First-principles data

monoclinic ZrO2 in P21/c, Ta on Zr's site, net spin 0 μB at charge +1 and 1 μB at charge 0 | DD-r2SCAN | ΔQ (+1/0) 1.26 amu^½ Å | ΔR_max between charge states +1 and 0 0.11 Å